Computed values

Calculations on a (0001)-oriented surface of Fr3As (francium arsenide) in P63/mmc (22.7 Å slab) with r2SCAN+D3(BJ)+SOC (remark: doubtful: it includes the strain energy of another functional's geometry) yield a surface energy of 0.21 J/m^2.
Calculations on a (1 0 0)-oriented surface of Ca-Au-Cu compound Ca2Au2Cu in Immm (8.4 Å slab) with r2SCAN meta-GGA yield a surface energy of 0.93 J/m^2.
Calculations on a (1 0 0)-oriented surface of Pb5Se2Te3 in Immm (4.4 Å slab) with WC (remark: doubtful: it includes the strain energy of another functional's geometry) yield a surface energy of 0.29 J/m^2.
Calculations on a (0 0 1)-oriented surface of STeW in F-43m (15.2 Å slab) with PET-OMAD-S (machine-learned potential) yield a surface energy of 0.63 J/m^2.